Relaxed structures from a DFT study of the ligand transfer F* + HBr → Br* + HF, which hands Br to a top Ga atom (originally bonded to 5 F) on GaF3(01-12) at its fivefold site

They can include metastable forms and reference structures, such as a clean host or a free molecule. Learned potentials proposed many of the starting structures, and made any amorphous part.

A slab (BrF143Ga48), relaxed in r2SCAN+rVV10 with the first 56 atoms held:
192
Lattice="14.2072 0 0 0.9766 14.1736 0 0 0 25" pbc="T T F"
F 6.819 0.623 6
F 13.922 0.623 6
F 3.511 4.167 6.001
F 10.614 4.166 6
F 7.306 7.71 6
F 14.411 7.71 6.001
F 3.999 11.253 6.001
F 11.103 11.253 6
F 2.131 0.551 7.268
F 9.235 0.551 7.268
F 4.355 1.89 7.332
F 11.459 1.89 7.331
F 5.927 4.095 7.269
F 13.031 4.095 7.268
F 1.047 5.433 7.332
F 8.151 5.433 7.331
F 2.62 7.638 7.269
F 9.723 7.638 7.268
F 4.843 8.977 7.332
F 11.947 8.977 7.331
F 6.415 11.182 7.269
F 13.519 11.181 7.268
F 1.536 12.52 7.332
F 8.639 12.52 7.331
Ga 0.254 0.226 7.605
Ga 7.357 0.226 7.605
Ga 4.05 3.77 7.606
Ga 11.153 3.77 7.605
Ga 0.742 7.313 7.606
Ga 7.846 7.313 7.605
Ga 4.538 10.857 7.606
Ga 11.642 10.857 7.605
Ga 3.792 0.278 8.02
Ga 10.896 0.278 8.02
Ga 0.484 3.821 8.02
Ga 7.588 3.821 8.02
Ga 4.28 7.365 8.02
Ga 11.384 7.365 8.02
Ga 0.973 10.908 8.02
Ga 8.076 10.908 8.02
F 7.137 2.047 8.249
F 14.241 2.047 8.249
F 2.252 3.317 8.225
F 9.355 3.317 8.225
F 3.829 5.591 8.25
F 10.933 5.591 8.249
F 6.048 6.86 8.226
F 13.151 6.86 8.225
F 7.626 9.134 8.249
F 14.729 9.134 8.25
F 2.74 10.403 8.226
F 9.844 10.403 8.225
F 4.318 12.678 8.249
F 11.421 12.678 8.249
F 6.536 13.947 8.225
F 13.639 13.947 8.225
F 4.586 3.428 9.451
F 11.673 3.451 9.469
F 1.231 7.018 9.492
F 8.371 6.994 9.472
F 5.064 10.532 9.462
F 12.157 10.537 9.469
F 1.751 14.077 9.463
F 8.854 14.074 9.466
F 3.418 0.87 9.713
F 10.52 0.879 9.71
F 7.228 4.419 9.714
F 14.315 4.417 9.709
F 3.922 7.986 9.7
F 11.025 7.958 9.719
F 7.699 11.504 9.712
F 14.803 11.504 9.71
F 2.47 4.409 10.835
F 4.843 5.77 10.842
F 5.766 0.872 10.865
F 12.868 0.894 10.856
F 1.02 2.239 10.864
F 8.121 2.237 10.875
F 9.573 4.431 10.87
F 11.918 5.791 10.892
F 6.272 7.969 10.853
F 13.366 7.984 10.923
F 1.506 9.325 10.923
F 8.605 9.325 10.891
F 2.95 11.511 10.855
F 10.043 11.517 10.857
F 5.291 12.86 10.884
F 12.395 12.877 10.879
Ga 0.464 0.471 11.214
Ga 7.573 0.463 11.217
Ga 4.275 4.002 11.19
Ga 11.379 4.013 11.225
Ga 8.067 7.547 11.233
Ga 4.748 11.083 11.213
Ga 11.849 11.1 11.222
Ga 0.963 7.548 11.29
Ga 4.021 0.462 11.481
Ga 11.129 0.477 11.481
Ga 0.727 4.011 11.472
Ga 7.833 4.01 11.486
Ga 4.524 7.541 11.453
Ga 11.621 7.565 11.5
Ga 1.198 11.106 11.476
Ga 8.306 11.099 11.481
F 2.736 7.058 11.749
F 2.211 0.052 11.831
F 9.32 0.051 11.828
F 3.743 2.292 11.833
F 10.835 2.304 11.843
F 6.022 3.583 11.817
F 13.123 3.583 11.827
F 0.418 5.82 11.844
F 7.536 5.837 11.849
F 9.811 7.144 11.848
F 4.246 9.371 11.837
F 11.308 9.395 11.844
F 6.498 10.678 11.828
F 13.593 10.69 11.829
F 0.9 12.942 11.823
F 8.016 12.927 11.844
F 0.099 1.126 12.981
F 7.201 1.099 12.988
F 3.91 4.637 12.952
F 11.017 4.653 12.999
F 7.691 8.184 13.017
F 4.375 11.689 13.001
F 11.452 11.744 12.985
F 0.656 8.104 13.074
F 4.542 0.081 13.236
F 11.672 0.142 13.238
F 1.283 3.671 13.224
F 8.389 3.665 13.239
F 5.129 7.212 13.195
F 1.749 10.835 13.223
F 8.827 10.752 13.245
F 12.126 7.233 13.27
F 3.026 8.234 14.034
F 9.579 1.017 14.431
F 4.884 2.372 14.393
F 6.298 4.483 14.419
F 13.409 4.577 14.445
F 1.651 5.988 14.449
F 6.715 11.607 14.439
F 13.816 11.725 14.397
F 2.483 1.036 14.469
F 11.96 2.456 14.487
F 8.541 5.989 14.514
F 12.413 9.551 14.474
F 2.022 13.122 14.464
F 9.132 13.054 14.466
Ga 4.497 4.153 14.612
F 10.032 8.053 14.596
Ga 0.668 0.745 14.677
Ga 7.782 0.678 14.671
Ga 11.605 4.257 14.687
Ga 8.201 7.782 14.729
Ga 4.911 11.347 14.707
Ga 12.03 11.342 14.675
Ga 1.336 7.806 14.835
F 5.26 9.517 14.785
Ga 4.605 7.716 14.999
Ga 4.283 0.663 15.089
Ga 11.377 0.686 15.094
Ga 8.081 4.188 15.107
Ga 1.017 4.267 15.071
Ga 11.932 7.769 15.127
Ga 8.536 11.303 15.091
Ga 1.394 11.38 15.065
F 2.866 3.748 15.346
F 4.39 5.84 15.333
F 0.928 9.562 15.32
F 6.137 0.214 15.355
F 13.233 0.283 15.379
F 0.531 2.412 15.435
F 9.941 3.823 15.376
F 6.482 7.414 15.434
F 13.801 7.351 15.371
F 3.255 10.944 15.396
F 10.388 10.884 15.387
F 11.878 13.013 15.443
F 7.638 2.339 15.454
F 11.47 5.913 15.475
F 8.064 9.461 15.467
F 4.794 13.01 15.478
F 3.984 1.278 16.689
F 10.995 1.254 16.694
F 7.679 4.745 16.709
F 0.686 4.83 16.684
F 11.621 8.348 16.737
F 1.032 11.94 16.675
F 8.147 11.879 16.687
Br 3.042 7.893 16.861

A slab (BrF144Ga48H), relaxed in r2SCAN+rVV10 with the first 56 atoms held:
194
Lattice="14.2072 0 0 0.9766 14.1736 0 0 0 25" pbc="T T F"
F 6.819 0.623 6
F 13.922 0.623 6
F 3.511 4.167 6.001
F 10.614 4.166 6
F 7.306 7.71 6
F 14.411 7.71 6.001
F 3.999 11.253 6.001
F 11.103 11.253 6
F 2.131 0.551 7.268
F 9.235 0.551 7.268
F 4.355 1.89 7.332
F 11.459 1.89 7.331
F 5.927 4.095 7.269
F 13.031 4.095 7.268
F 1.047 5.433 7.332
F 8.151 5.433 7.331
F 2.62 7.638 7.269
F 9.723 7.638 7.268
F 4.843 8.977 7.332
F 11.947 8.977 7.331
F 6.415 11.182 7.269
F 13.519 11.181 7.268
F 1.536 12.52 7.332
F 8.639 12.52 7.331
Ga 0.254 0.226 7.605
Ga 7.357 0.226 7.605
Ga 4.05 3.77 7.606
Ga 11.153 3.77 7.605
Ga 0.742 7.313 7.606
Ga 7.846 7.313 7.605
Ga 4.538 10.857 7.606
Ga 11.642 10.857 7.605
Ga 3.792 0.278 8.02
Ga 10.896 0.278 8.02
Ga 0.484 3.821 8.02
Ga 7.588 3.821 8.02
Ga 4.28 7.365 8.02
Ga 11.384 7.365 8.02
Ga 0.973 10.908 8.02
Ga 8.076 10.908 8.02
F 7.137 2.047 8.249
F 14.241 2.047 8.249
F 2.252 3.317 8.225
F 9.355 3.317 8.225
F 3.829 5.591 8.25
F 10.933 5.591 8.249
F 6.048 6.86 8.226
F 13.151 6.86 8.225
F 7.626 9.134 8.249
F 14.729 9.134 8.25
F 2.74 10.403 8.226
F 9.844 10.403 8.225
F 4.318 12.678 8.249
F 11.421 12.678 8.249
F 6.536 13.947 8.225
F 13.639 13.947 8.225
F 4.576 3.442 9.462
F 11.676 3.443 9.464
F 1.24 7.013 9.497
F 8.372 6.988 9.461
F 5.06 10.538 9.466
F 12.161 10.538 9.467
F 1.75 14.073 9.465
F 8.856 14.078 9.466
F 3.418 0.878 9.71
F 10.523 0.879 9.711
F 7.219 4.421 9.711
F 14.301 4.426 9.7
F 3.923 7.955 9.716
F 11.026 7.974 9.709
F 7.705 11.512 9.709
F 14.807 11.5 9.714
F 1.007 2.233 10.848
F 2.464 4.419 10.845
F 5.769 0.885 10.861
F 12.872 0.889 10.866
F 8.119 2.241 10.875
F 9.57 4.428 10.864
F 4.829 5.777 10.878
F 11.914 5.785 10.865
F 6.262 7.971 10.859
F 13.375 7.982 10.92
F 1.502 9.323 10.917
F 8.609 9.332 10.866
F 2.948 11.52 10.86
F 10.052 11.522 10.861
F 5.297 12.875 10.875
F 12.401 12.876 10.876
Ga 0.468 0.462 11.218
Ga 7.573 0.466 11.218
Ga 4.271 4.01 11.211
Ga 11.374 4.011 11.214
Ga 8.063 7.554 11.21
Ga 4.75 11.095 11.22
Ga 11.854 11.098 11.221
Ga 0.97 7.547 11.292
Ga 0.718 4.007 11.444
Ga 4.026 0.471 11.479
Ga 11.129 0.473 11.481
Ga 7.825 4.015 11.479
Ga 4.526 7.553 11.499
Ga 11.62 7.562 11.475
Ga 1.205 11.1 11.484
Ga 8.31 11.101 11.479
F 2.216 0.059 11.833
F 9.322 0.055 11.831
F 3.736 2.301 11.835
F 10.838 2.302 11.839
F 6.018 3.588 11.827
F 13.12 3.593 11.831
F 0.417 5.815 11.837
F 7.536 5.842 11.84
F 2.729 7.1 11.821
F 9.81 7.134 11.81
F 4.219 9.386 11.834
F 11.315 9.392 11.839
F 6.503 10.683 11.824
F 13.599 10.689 11.834
F 0.908 12.934 11.837
F 8.017 12.931 11.841
F 0.103 1.11 12.994
F 7.205 1.1 12.989
F 3.888 4.635 12.983
F 11.027 4.647 12.991
F 7.706 8.194 12.973
F 4.396 11.745 12.986
F 11.481 11.743 12.989
F 0.686 8.118 13.089
F 4.563 0.144 13.24
F 11.672 0.132 13.239
F 1.249 3.587 13.19
F 8.381 3.67 13.23
F 5.059 7.212 13.249
F 12.134 7.204 13.223
F 1.748 10.787 13.234
F 8.847 10.763 13.237
F 1.518 5.895 14.334
F 6.294 4.577 14.405
F 10.072 8.129 14.413
F 5.345 9.527 14.407
F 13.855 11.681 14.444
F 2.476 1.046 14.459
F 9.58 1.019 14.456
F 4.872 2.446 14.488
F 11.955 2.44 14.454
F 8.695 5.972 14.476
F 3.011 8.087 14.476
F 12.44 9.537 14.474
F 6.763 11.655 14.461
F 2.032 13.086 14.476
F 9.136 13.067 14.486
F 13.393 4.529 14.594
Ga 0.681 0.704 14.681
Ga 7.777 0.689 14.678
Ga 4.503 4.247 14.66
Ga 11.557 4.228 14.686
Ga 8.284 7.772 14.656
Ga 4.961 11.318 14.677
Ga 12.06 11.331 14.675
Ga 1.222 7.719 14.86
Ga 1.022 4.192 14.997
Ga 4.283 0.674 15.098
Ga 11.38 0.677 15.092
Ga 8.078 4.219 15.083
Ga 11.859 7.768 15.071
Ga 1.445 11.305 15.089
Ga 8.559 11.294 15.1
Ga 4.784 7.791 15.152
F 6.648 7.275 15.312
F 13.664 7.28 15.304
F 6.134 0.243 15.381
F 13.248 0.286 15.389
F 7.617 2.368 15.423
F 2.844 3.778 15.354
F 9.922 3.762 15.386
F 4.326 5.899 15.448
F 11.391 5.9 15.425
F 8.106 9.44 15.429
F 0.979 9.482 15.412
F 3.307 10.885 15.351
F 10.418 10.88 15.376
F 4.801 13.002 15.429
F 11.907 13.007 15.444
F 0.55 2.404 15.468
F 1.628 7.075 16.642
F 3.916 1.248 16.7
F 11.043 1.269 16.694
F 7.682 4.769 16.685
F 0.832 4.903 16.682
F 11.476 8.306 16.683
F 1.105 11.901 16.69
F 8.206 11.854 16.709
H 1.264 6.089 16.752
Br 4.584 8.559 17.294

A slab (BrF144Ga48H), relaxed in r2SCAN+rVV10 with the first 56 atoms held:
194
Lattice="14.2072 0 0 0.9766 14.1736 0 0 0 25" pbc="T T F"
F 6.819 0.623 6
F 13.922 0.623 6
F 3.511 4.167 6.001
F 10.614 4.166 6
F 7.306 7.71 6
F 14.411 7.71 6.001
F 3.999 11.253 6.001
F 11.103 11.253 6
F 2.131 0.551 7.268
F 9.235 0.551 7.268
F 4.355 1.89 7.332
F 11.459 1.89 7.331
F 5.927 4.095 7.269
F 13.031 4.095 7.268
F 1.047 5.433 7.332
F 8.151 5.433 7.331
F 2.62 7.638 7.269
F 9.723 7.638 7.268
F 4.843 8.977 7.332
F 11.947 8.977 7.331
F 6.415 11.182 7.269
F 13.519 11.181 7.268
F 1.536 12.52 7.332
F 8.639 12.52 7.331
Ga 0.254 0.226 7.605
Ga 7.357 0.226 7.605
Ga 4.05 3.77 7.606
Ga 11.153 3.77 7.605
Ga 0.742 7.313 7.606
Ga 7.846 7.313 7.605
Ga 4.538 10.857 7.606
Ga 11.642 10.857 7.605
Ga 3.792 0.278 8.02
Ga 10.896 0.278 8.02
Ga 0.484 3.821 8.02
Ga 7.588 3.821 8.02
Ga 4.28 7.365 8.02
Ga 11.384 7.365 8.02
Ga 0.973 10.908 8.02
Ga 8.076 10.908 8.02
F 7.137 2.047 8.249
F 14.241 2.047 8.249
F 2.252 3.317 8.225
F 9.355 3.317 8.225
F 3.829 5.591 8.25
F 10.933 5.591 8.249
F 6.048 6.86 8.226
F 13.151 6.86 8.225
F 7.626 9.134 8.249
F 14.729 9.134 8.25
F 2.74 10.403 8.226
F 9.844 10.403 8.225
F 4.318 12.678 8.249
F 11.421 12.678 8.249
F 6.536 13.947 8.225
F 13.639 13.947 8.225
F 4.586 3.43 9.452
F 11.671 3.445 9.467
F 1.237 7.013 9.488
F 8.371 6.991 9.47
F 5.067 10.532 9.459
F 12.134 10.56 9.498
F 1.752 14.079 9.463
F 8.852 14.079 9.468
F 3.418 0.874 9.711
F 10.52 0.869 9.715
F 7.225 4.42 9.714
F 14.312 4.418 9.708
F 3.922 7.986 9.7
F 11.005 7.963 9.707
F 7.709 11.513 9.71
F 14.809 11.504 9.71
F 2.469 4.411 10.834
F 4.843 5.773 10.842
F 2.953 11.513 10.847
F 5.763 0.881 10.865
F 12.866 0.894 10.854
F 1.016 2.241 10.864
F 8.118 2.242 10.878
F 9.571 4.435 10.873
F 11.91 5.781 10.861
F 6.275 7.972 10.857
F 13.368 7.974 10.906
F 1.52 9.318 10.917
F 8.602 9.327 10.882
F 10.052 11.527 10.912
F 5.29 12.865 10.881
F 12.394 12.87 10.923
Ga 0.46 0.47 11.214
Ga 7.57 0.466 11.22
Ga 4.273 4.005 11.19
Ga 11.376 4.008 11.223
Ga 8.07 7.551 11.227
Ga 4.747 11.087 11.208
Ga 0.967 7.549 11.282
Ga 11.855 11.094 11.292
Ga 4.019 0.465 11.48
Ga 11.126 0.475 11.488
Ga 0.724 4.012 11.47
Ga 7.83 4.014 11.486
Ga 4.524 7.545 11.452
Ga 11.619 7.555 11.462
Ga 1.203 11.103 11.476
Ga 8.304 11.106 11.477
F 2.21 0.057 11.83
F 9.313 0.06 11.839
F 3.741 2.297 11.834
F 10.83 2.308 11.84
F 6.02 3.591 11.823
F 13.12 3.59 11.831
F 0.419 5.822 11.841
F 7.533 5.842 11.847
F 2.737 7.057 11.752
F 9.811 7.138 11.846
F 4.247 9.373 11.835
F 11.296 9.365 11.835
F 6.494 10.678 11.817
F 13.615 10.654 11.819
F 0.903 12.94 11.822
F 8.003 12.935 11.843
F 0.099 1.134 12.978
F 7.191 1.114 12.989
F 3.906 4.644 12.951
F 11.015 4.658 13.003
F 7.715 8.19 13.02
F 4.374 11.696 12.995
F 0.65 8.1 13.07
F 11.529 11.673 13.079
F 4.539 0.088 13.238
F 11.679 0.176 13.241
F 1.279 3.682 13.226
F 8.388 3.672 13.243
F 12.121 7.14 13.219
F 5.137 7.217 13.194
F 8.798 10.748 13.236
F 1.768 10.823 13.216
F 3.032 8.243 14.024
F 12.367 9.463 14.325
F 9.57 1.052 14.436
F 4.882 2.382 14.393
F 6.295 4.497 14.431
F 13.406 4.606 14.447
F 6.705 11.619 14.422
F 13.847 11.721 14.377
F 2.032 13.128 14.438
F 2.479 1.047 14.47
F 11.96 2.475 14.499
F 1.647 5.997 14.457
F 8.543 6 14.486
F 9.114 13.072 14.466
Ga 4.492 4.159 14.611
Ga 0.664 0.744 14.673
Ga 7.779 0.697 14.67
Ga 11.61 4.272 14.687
Ga 8.19 7.781 14.734
F 10.055 8.023 14.715
Ga 4.907 11.353 14.7
Ga 1.349 7.819 14.822
F 5.268 9.52 14.784
Ga 12.093 11.287 14.845
Ga 4.607 7.724 14.995
Ga 11.963 7.752 15.023
Ga 4.278 0.669 15.09
Ga 11.37 0.686 15.097
Ga 8.08 4.2 15.103
Ga 1.016 4.267 15.071
Ga 8.524 11.317 15.073
Ga 1.393 11.392 15.055
F 4.378 5.848 15.328
F 0.918 9.563 15.319
F 10.329 10.846 15.328
F 6.134 0.238 15.366
F 13.236 0.286 15.384
F 0.524 2.42 15.426
F 2.863 3.756 15.351
F 9.951 3.873 15.39
F 6.476 7.403 15.44
F 13.798 7.356 15.366
F 3.257 10.935 15.381
F 11.848 13.048 15.412
F 7.635 2.362 15.461
F 11.502 5.954 15.502
F 8.05 9.452 15.46
F 4.794 13.015 15.48
F 12.565 10.666 16.612
F 3.969 1.297 16.684
F 11.007 1.279 16.695
F 0.676 4.83 16.684
F 7.71 4.793 16.701
F 11.799 8.485 16.703
H 12.221 9.674 16.741
F 8.108 11.86 16.676
F 1.106 11.974 16.672
Br 3.041 7.904 16.855
